Simulation summary

Within SevenNet-0 (machine-learned potential), Sc4CoZnAlGa (R-3m, rhombohedral) (periodic 2/2 multilayer) is found to have a K0 of 78 GPa.
Within AM05, rutile germanium oxide is found to have an optical transition energy (median) of 9.696 eV.
SnBiTe3 (P21/m) was studied in HSE06, where its density of states N(E) averaged over approximately EF ± 0.4 eV equals 0.370 states/eV per atom.
Within r²SCAN, MoBO4 (I-4, tetragonal) is found to have a maximum local spin moment of 0.817 Bohr magnetons.
Within r²SCAN, Li2Lu2Pd2SiGe (R3m, rhombohedral) (periodic 1/1 multilayer) is found to have an electron effective mass m* of 0.36 m_e.
VWO4 (P21/m, monoclinic) (periodic 4/4 multilayer) was studied in PBEsol, where its spin polarization near EF equals 57.22 % and its maximum local spin moment equals 0.995 Bohr magnetons.
HfNbCS (P-6m2, hexagonal) was studied in WC (remark: doubtful: it includes the strain energy of another functional's geometry), where its formation energy from the elements equals -1.19 eV/atom.
Within r²SCAN, BaEuZn4Si3Ge (Cm, monoclinic) (periodic 2/2 multilayer) is found to have an average volume per atom of 19.6 Å^3/atom.
NaPoS2 (I41/amd, tetragonal) was studied in PET-MAD-S 1.6 (machine-learned potential), where its arithmetic mean of the Voigt and Reuss shear moduli equals 23.23 GPa, its E_Hill equals 60.16 GPa, its elastic constant C11 equals 119.6 GPa, its elastic constant C12 equals 31.16 GPa, its elastic constant C13 equals 13.83 GPa and its elastic constant C33 equals 90.90 GPa.
CaPd2Al (Pmmn, orthorhombic) was studied in r²SCAN, where its density ρ equals 5.777 g/cm3, its mean nearest-neighbour distance equals 2.672 Å, its lattice parameter a equals 4.247 Å, its b equals 6.793 Å, its lattice parameter c equals 5.577 Å and its mean interatomic distance between calcium and its 14 nearest neighbouring atoms equals 3.298 Å.
Cu3In (I4/mmm, tetragonal) was studied in vdW-DF-C09 (remark: doubtful: it relaxed to a cell whose proportions differ from the given one's by over 8%), where its formation energy from the elements equals 0.05 eV/atom.
Within AM05, L10 VIr (P4/mmm) is found to have a computed band gap of 0.00 eV.
Within PBEsol, RhCo4 (I4/m) is found to have an average volume per atom of 11.2 Å^3/atom.
CoCu2Ni2 (I4mm, tetragonal) was studied in PBEsol, where its formation energy from the elements equals 0.06 eV/atom.
ordered Ta0.5Nb0.5Cr2 (F-43m, cubic) was studied in SevenNet-l3i5 (machine-learned potential), where its arithmetic mean of the Voigt and Reuss shear moduli equals 62.09 GPa, its E_Hill equals 170.6 GPa, its elastic constant C11 equals 287.4 GPa, its elastic constant C12 equals 193.8 GPa, its elastic constant C44 equals 74.98 GPa and its isotropic Poisson ratio (VRH) equals 0.374.
A sheet of tantalum(IV) selenide (TaSe2) (180°-twisted bilayer, Se-on-Se stacking) was studied in vdW-DF3-opt2, where its computed band gap equals 0.00 eV.
Within r²SCAN, cubic scandium(III) nitride is found to have a longitudinal wave speed cL in a polycrystal of 10.13 km s⁻¹, a shear sound speed (polycrystalline) of 6.281 km s⁻¹ and a ΘD (elastic) of 914.3 K. In the lab, it shows a Debye temperature of 721 K.
Within HSE06, TiNiPt2AlGa (Pmm2) (1 + 1 superlattice) is found to have a density of states N(E) averaged over approximately EF ± 0.4 eV of 0.487 states/eV per atom.
Within r²SCAN, Ru2Ni4Al2C (P4/mmm) is found to have an average volume per atom of 11.5 Å^3/atom.
Within PBEsol, Ge2SeTe (Pm) (remark: doubtful: it includes the strain energy of another functional's geometry) is found to have a formation energy from the elements of -0.10 eV/atom.
Within HSEsol, TiZnGa (P63/mmc, hexagonal) is found to have an average volume per atom of 14.7 Å^3/atom.
NiIrGe2 (Pmc21) (1 + 1 superlattice) was studied in HSE06 (remark: doubtful: it includes the strain energy of another functional's geometry), where its formation energy from the elements equals -0.42 eV/atom.
A sheet of InSb2Se was studied in HSE06+D3(BJ) (remark: doubtful), where its vacuum work function equals 5.50 eV.
Within PBEsol, Hf2Ru2SiGe (P-6m2, hexagonal) (periodic 1/1 multilayer) is found to have a formation energy from the elements of -0.65 eV/atom.